WCsS₃ (space group No. 71) / r2SCAN+rVV10 / ΔHf: -1.0 eV atom⁻¹